## tetragonal yttrium gallium nitride Y4Ga2N (I4/mmm, tetragonal)
r2SCAN meta-GGA results
DOS near EF (about ±0.2 eV): 0.468 states/eV per atom

## tetragonal CaLa2Pd2 intermetallic (P4/mbm, tetragonal), (100) surface plane, film 11.9 angstroms in thickness
HISS results
remark: doubtful: it includes the strain energy of another functional's geometry
surface formation energy: 0.86 J/m²

## trigonal niobium germanide NbGe2 (P3212, trigonal), Pt_{Ge}, sublattice concentration 1/18
r2SCAN+SOC results
DOS near EF (about ±0.4 eV): 0.357 states/eV per atom

## trigonal Co4NiCu intermetallic (P3m1, trigonal)
EAM (force field) results
remark: without LO-TO splitting
maximum zone-center phonon frequency (no LO-TO splitting): 312 cm-1

## orthorhombic titanium sulfide Ti3S(110) surface (Cmcm, orthorhombic), film 9.4 angstroms in thickness
r2SCAN meta-GGA results
DOS near EF (about ±0.2 eV): 0.748 states/eV per atom

## monoclinic RuBaO4F (C2/m, monoclinic)
r2SCAN meta-GGA results
a-axis lattice constant: 10.49 Å
lattice parameter b: 8.332 Å
length of lattice vector c: 7.373 Å

## AuCu3-type GaPu3(111) surface, film 5.1 angstroms in thickness
r2SCAN meta-GGA results
remark: not the ground state
net magnetization: 4.42 μB/atom

## cubic nickel antimonide NiSb2(001) surface (Pa-3, cubic), film 6.2 angstroms in thickness
BEEF-vdW results
workfunction: 4.57 eV

## tetragonal yttrium indium gallium nitride YIn6GaN8 (P-42m, tetragonal), Hg_{In} (site 3 of 3), sublattice concentration 1/12
r2SCAN meta-GGA results
total magnetization of the cell: 1 Bohr magnetons
max. atomic spin moment ms: 0.164 Bohr magnetons

## orthorhombic TaSi3C4 (Amm2, orthorhombic)
r2SCAN meta-GGA results
DOS near EF (about ±0.4 eV): 0.252 states/eV per atom

## hexagonal Na3TeH (P63/mmc, hexagonal), P_{Te}, sublattice concentration 1/6
r2SCAN meta-GGA results
a-axis lattice constant: 6.610 Å
length of lattice vector c: 5.458 Å
mean dopant–neighbour distance over the 12 closest atoms: 3.282 Å
per-atom volume change ΔV/V0: -2.059 %

## CoNi3Cu2 (P-3m1), (0001) surface, 18.2 Å film
r2SCAN meta-GGA results
workfunction: 5.18 eV

## β-ZnP2 (P21/c), Au substituting for Zn (site 2 of 2), 1 in 16
r2SCAN meta-GGA results
a-axis lattice constant: 8.876 Å
lattice parameter b: 7.275 Å
length of lattice vector c: 7.471 Å
mean dopant–neighbour distance over the 4 closest atoms: 2.425 Å
per-atom volume change ΔV/V0: 0.126 %

## tetragonal iridium zinc boride Ir2Zn2B (P4/mbm, tetragonal), neutral v_{Ir}, 40 atoms/cell
r2SCAN meta-GGA results
DOS near EF (about ±0.4 eV): 0.299 states/eV per atom

## orthorhombic YZr2Ga intermetallic (Cmcm, orthorhombic), (110) surface plane, film 8.3 angstroms in thickness
SCAN+rVV10 results
DOS near EF (about ±0.2 eV): 1.058 states/eV per atom

## AgInTiS3, (010) film, about 8 Å thick (on the ordered crystal's own axes), with Hg for the outermost In
vdW-DF3-opt1 results
DOS near EF (about ±0.2 eV): 0.350 states/eV per atom

## orthorhombic WIr2Co intermetallic (Ama2, orthorhombic)
HSE06 hybrid DFT results
net magnetization: 0.41 μB/atom

## triclinic tin gold fluoride SnAu2F8 (P-1, triclinic), freestanding sheet, number of layers: 1
r2SCAN+D3(BJ)-ATM results
remark: doubtful
me*: 2.58 mₑ

## Ba8Au2P2TeSeS2 (Pm)
PET-OMAD-S (machine-learned potential) results
E_f: -1.35 eV/atom

## Ta3Ni2 (I4/mmm), (110) surface, 8.9 Å film
r2SCAN meta-GGA results
surface formation energy: 2.60 J/m²

## rhombohedral potassium rhodium selenide KRhSe2(11-20) surface (R-3m, rhombohedral), film 9.6 angstroms in thickness
r2SCAN meta-GGA results
ionization potential: 3.74 eV

## orthorhombic hafnium cobalt silicide HfCoSi(001) surface (Pnma, orthorhombic), film 7.0 angstroms in thickness
BEEF-vdW results
workfunction: 3.93 eV

## orthorhombic Mn4CoCu3Zn8 intermetallic (Fmmm, orthorhombic)
DFT (PBEsol) results
mean nearest-neighbour (NN) distance of copper for a coordination number of 12: 2.604 Å

## tetragonal AlBN2 (P-4m2, tetragonal), neutral v_{B}, 32-atom supercell, elemental reference states
r2SCAN meta-GGA results
remark: doubtful: the cell, or its vacuum, may be too small for this result
defect formation energy: 6.66 eV

## monoclinic barium lanthanum gold telluride BaLaAuTe3 (P21/m, monoclinic), neutral Li_{i}, 24-atom supercell, elemental reference states
DFT (PBEsol) results
remark: doubtful
defect formation energy: -0.81 eV

## tetragonal Li4OBr2(100) surface (I4/mmm, tetragonal), film 3.9 angstroms in thickness
rMS-RPBEl results
computed minimum direct band gap: 4.433 eV

## tetragonal rhodium zinc silicide Rh5Zn4Si(110) surface (P4/mmm, tetragonal), film 6.2 angstroms in thickness
r2SCAN+SOC results
workfunction: 4.88 eV

## Mg2Au3AgHg3 (Cm)
MACE-MPA-0 (machine-learned potential) results
mean atomic volume: 19.6 Å^3/atom

## Cr4AgZnTe4Se4 (Imm2)
r2SCAN meta-GGA results
net magnetization: 0.82 μB/atom

## WPt5 (Cmmm), (100) surface, 3.9 Å film
r2SCAN+SOC results
workfunction: 5.43 eV

## cubic cesium thallium manganese chloride Cs2TlMnCl6 (Fm-3m, cubic)
HSE12s results
max. atomic spin moment ms: 4.398 Bohr magnetons

## orthorhombic rubidium copper bromide RbCu2Br3 (Cmcm, orthorhombic), I_{Br} (4-fold site), sublattice concentration 1/12
r2SCAN+D3(BJ) results
substitutional energy: 0.32 eV